We ran r²SCAN on HSE06 geometries on the In-Co pair (In(Si)–Coᵢ) in diamond cubic Si (charge 0, spin 1, about C3v symmetry, nucleus: Si with 4 Si at 2.35 to 2.36 Å, 4.51 Å from the atom with the most spin, mean of 3 alike) (remark: the isotropic part lacks core polarization) and found that its ²⁹Si a_iso is -3.49 MHz and its anisotropic HF interaction constant b for ²⁹Si (defined by A∥ = a + 2b) is -0.51 MHz. When the B-Mg pair (B(Si)–Mg(Si)) in 4H-SiC (4H polytype, charge -2, spin 1/2, on the quasi-cubic site of Si and the quasi-cubic site of Si, about C1 symmetry, nucleus: Si with 4 C at 1.87 to 1.91 Å, 1.88 Å from the atom with the most spin) is calculated with DD-PBE0 on HSE06 geometries (remark: the isotropic part lacks core polarization), the ²⁹Si a_iso is 26.8 MHz and the anisotropic HF interaction constant b for ²⁹Si (defined by A∥ = a + 2b) is 0.88 MHz.